hexagonal Zn2Pd4YCa in P-6m2, no. 187 was studied in MACE-MPA-0 (machine-learned potential), where its lowest optical phonon at the zone centre (negative if imaginary) equals 54.23 cm⁻¹. Tl2Se in P-3m1 was studied in GGA-PBEsol, where its lowest optical phonon at the zone centre (negative if imaginary) equals 54.47 cm⁻¹. Within GGA-PBEsol, Ta3C2As in P63/mmc is found to have a lowest optical phonon at the zone centre (negative if imaginary) of 59.25 cm⁻¹. Within r2SCAN meta-GGA, tetragonal ordered Sc0.5Al0.5N in P4/nmm, no. 129 (remark: doubtful: two programs disagree under PBEsol) is found to have a lowest optical phonon at the zone centre (negative if imaginary) of 95.52 cm⁻¹. N2SeS2O2 in C2/c (at 0.5 GPa) was studied in PET-OMat-S+D3(BJ) (machine-learned potential), where its lowest optical phonon at the zone centre (negative if imaginary) equals 47.85 cm⁻¹. Zn2Ga2O5 in R3m was studied in MACE-MPA-0 (machine-learned potential), where its lowest optical phonon at the zone centre (negative if imaginary) equals 62.90 cm⁻¹. Within r2SCAN meta-GGA, rhombohedral Zn3Mg2S3Te2 in R3m, no. 160 (-1% uniaxial strain along [1-100]) is found to have a lowest optical phonon at the zone centre (negative if imaginary) of 29.28 cm⁻¹. triclinic CuLu3O6 in P-1, no. 2 (+2% uniaxial strain along [100]) was studied in r2SCAN meta-GGA, where its lowest optical phonon at the zone centre (negative if imaginary) equals 74.85 cm⁻¹. Within PET-OMat-S (machine-learned potential), Ba2NiCd in R3m is found to have a lowest optical phonon at the zone centre (negative if imaginary) of 47.90 cm⁻¹. Within r2SCAN meta-GGA, tetragonal GaMnGe in P4/nmm, no. 129 (-3.6% biaxial strain in the (100) plane) is found to have a lowest optical phonon at the zone centre (negative if imaginary) of 87.81 cm⁻¹. cubic TaTi3C in Pm-3m, no. 221 was studied in GGA-PBEsol, where its lowest optical phonon at the zone centre (negative if imaginary) equals 160.8 cm⁻¹. Within GGA-PBEsol, La2Ga2AlAs5 in I-4m2 (on the lattice of In2Ga2AlAs5) is found to have a lowest optical phonon at the zone centre (negative if imaginary) of -63.92 cm⁻¹.